[r2SCAN] titanium cobalt silicide (TiCoSi) in No. 157, Bi atom occupying a Si lattice site (Bi_Si) (next to 3 Co and 6 Ti), 1/9 substitution: density of states N(E) averaged over approximately E_F ± 0.4 eV = 0.667 states/eV per atom
[optB88-vdW] barium platinum antimonide (BaPtSb) in No. 187 (remark: doubtful): density of states N(E) averaged over approximately E_F ± 0.4 eV = 0.555 states/eV per atom
[LDA] Ta-Nb-W-Al compound Ta₂NbWAl₁₂ in No. 47: density of states N(E) averaged over approximately E_F ± 0.4 eV = 0.243 states/eV per atom
[RPBE] rhodium iridium oxide (RhIr₃O₈) in No. 65, neutral Ir-site vacancy (V_Ir) (site 2 of 2), supercell of 24 atoms: density of states N(E) averaged over approximately E_F ± 0.4 eV = 0.529 states/eV per atom
[LDA] MoCr3B4 in Amm2, neutral Cr vacancy (site 2 of 2), 24-atom cell: density of states N(E) averaged over approximately E_F ± 0.4 eV = 0.556 states/eV per atom
[PBE] Ca-Zr-Pt compound CaZrPt₆ in No. 123: density of states N(E) averaged over approximately E_F ± 0.4 eV = 0.613 states/eV per atom
[revPBE] Ni-Pt-Pd-Au compound NiPt₃Pd₂Au₂ in No. 42 (remark: doubtful: the average over energy may be far from the value at the Fermi level itself, and can even change the other way): density of states N(E) averaged over approximately E_F ± 0.4 eV = 1.221 states/eV per atom, spin polarization P close to the Fermi level = -32.57 %
[PBEsol] sodium iron arsenide in No. 129, neutral Fe-site vacancy (V_Fe), supercell of 24 atoms (remark: doubtful): density of states N(E) averaged over approximately E_F ± 0.4 eV = 0.583 states/eV per atom, spin polarization P close to the Fermi level = -5.97 %, total spin magnetic moment of the cell = 1.419 μB, largest local spin magnetic moment μ_spin = 0.950 μB
[rev-vdW-DF2] GaSbTe₃ in No. 160, Pb atom occupying a Ga lattice site (Pb_Ga), 14.3% Pb-doped: density of states N(E) averaged over approximately E_F ± 0.4 eV = 0.396 states/eV per atom
[rev-vdW-DF2] TaSi4C5 in P3m1, In substituting for Si (site 4 of 4), 1 in 28: density of states N(E) averaged over approximately E_F ± 0.4 eV = 0.196 states/eV per atom
[optB88-vdW] niobium tungsten molybdenum sulfide (NbW₂MoS₈) in No. 187, Sb atom occupying a S lattice site (Sb_S) (site 4 of 4), 12.5% Sb-doped (remark: doubtful): density of states N(E) averaged over approximately E_F ± 0.4 eV = 0.126 states/eV per atom
[PBE] 3C-silver, Pd at a substitutional site (Pd_Ag), 12.5% Pd-doped (remark: doubtful): density of states N(E) averaged over approximately E_F ± 0.4 eV = 0.275 states/eV per atom
[PBE] Ti₂Hf₂CN₃ in No. 25: density of states N(E) averaged over approximately E_F ± 0.4 eV = 0.365 states/eV per atom
[r2SCAN] tin platinum selenide (SnPtSe₄) in No. 164, Fe atom occupying a Sn lattice site (Fe_Sn), 1/4 substitution (remark: doubtful): density of states N(E) averaged over approximately E_F ± 0.4 eV = 0.292 states/eV per atom
[rSCAN] Y-Ni-Al compound YNiAl in No. 157: density of states N(E) averaged over approximately E_F ± 0.4 eV = 0.684 states/eV per atom
[PBEsol] vacancy-ordered double perovskite cesium hexachlorotungstate(IV), S atom occupying a Cl lattice site (S_Cl), 1/24 substitution (remark: doubtful): density of states N(E) averaged over approximately E_F ± 0.4 eV = 0.698 states/eV per atom
[PBEsol] hafnium zirconium titanium nitride (HfZrTiN₃) in No. 156, neutral Zr-on-Hf antisite defect (Zr_Hf), supercell of 24 atoms: density of states N(E) averaged over approximately E_F ± 0.4 eV = 0.337 states/eV per atom
[RPBE] Pb₂Au₄P₃Sb in No. 8: density of states N(E) averaged over approximately E_F ± 0.4 eV = 0.340 states/eV per atom
[r2SCAN+rVV10] molybdenum tungsten nitride (MoWN₂) in No. 187: density of states N(E) averaged over approximately E_F ± 0.4 eV = 0.546 states/eV per atom
[PBE+D3(BJ)] zirconium tribromide in No. 193 (remark: doubtful): density of states N(E) averaged over approximately E_F ± 0.4 eV = 0.331 states/eV per atom
[r2SCAN+SOC] hafnium molybdenum nitride (HfMoN₂) in No. 187, neutral N-site vacancy (V_N), supercell of 36 atoms: density of states N(E) averaged over approximately E_F ± 0.4 eV = 0.444 states/eV per atom
[r2SCAN+D3(BJ)] TaSn2S5Se in P3m1, Br substituting for S (site 4 of 5), 1 in 20: density of states N(E) averaged over approximately E_F ± 0.4 eV = 0.181 states/eV per atom
[r2SCAN] In₂NAs in No. 156, O atom occupying a N lattice site (O_N), 1/9 substitution: density of states N(E) averaged over approximately E_F ± 0.4 eV = 0.165 states/eV per atom
[PBE] titanium monoselenide in No. 62, neutral Se self-interstitial (Seᵢ), supercell of 32 atoms: density of states N(E) averaged over approximately E_F ± 0.4 eV = 0.667 states/eV per atom